Calculated properties

crystal; space group; functional; result
tetragonal CSiGe2; P-4m2; PBEsol; "elastic constant C33 205.5 GPa; elastic constant C44 95.10 GPa; Poisson's ratio (Hill average) 0.222; Vickers hardness (empirical estimate) 11.42 GPa; longitudinal speed of sound in a polycrystal 6.692 km/s; transverse speed of sound in a polycrystal 4.001 km/s"
rhombohedral Al4C3; -; PBEsol; "elastic constant C33 370.0 GPa; elastic constant C44 105.2 GPa; Poisson's ratio (Hill average) 0.220; longitudinal speed of sound in a polycrystal 10.33 km/s; transverse speed of sound in a polycrystal 6.195 km/s; elastic Debye temperature 904.6 K"
trigonal GaYN2; P3m1; PBEsol; "elastic constant C33 180.8 GPa; elastic constant C44 29.79 GPa; Poisson's ratio (Hill average) 0.368; longitudinal speed of sound in a polycrystal 5.798 km/s; transverse speed of sound in a polycrystal 2.649 km/s; elastic Debye temperature 363.6 K"
tetragonal Al6WCu; P4/mmm; PBEsol; "elastic constant C33 180.1 GPa; elastic constant C44 16.01 GPa; Poisson's ratio (Hill average) 0.393; longitudinal speed of sound in a polycrystal 5.233 km/s; transverse speed of sound in a polycrystal 2.197 km/s; elastic Debye temperature 301.0 K"